Computed values

Q: What does transition-state theory on r²SCAN+rVV10 give for the reaction Hf(NMe2)4 → C8H23HfN4* + H* (by C-H scission; Hf(NMe2)4 = tetrakis(dimethylamido)hafnium) on bare Ru(0001) (1.01 nm² cell, gas at 10 Pa) (remark: this method missed its lab check on sticking probabilities; crowded by its periodic images)?
A: The log10(r_net / s⁻¹) per site at 150 °C, competing reactions neglected is 4.1, the log10(r_net / s⁻¹) per site at 250 °C, competing reactions neglected is 4.1, the log10(r_net / s⁻¹) per site at 350 °C, competing reactions neglected is 4.0 and the log10(r_net / s⁻¹) per site at 450 °C, competing reactions neglected is 4.0.

Q: What does r²SCAN ΔSCF give for a H–O defect pair (H_i–O_i) in quartz (SiO2) in P3_221 (charge -1, atom: O with 2 Si at 1.58 to 1.72 Å, part of the defect) (remark: such values missed their lab check)?
A: The ΔEB(O 1s) relative to the perfect crystal is -2.65 eV, the initial-state O 1s binding-energy shift with respect to the pristine crystal is -2.49 eV and the final-state term of the O 1s CLS (referenced to the defect-free bulk) is -0.16 eV.